Simulation summary

Crystal & Space group & Method & Computed band gap [eV] \\
\hline
Nb$_3$TeIBr$_3$Cl$_3$ & Cm, #8 & DD-r²SCANH with spin-orbit coupling & 1.71 \\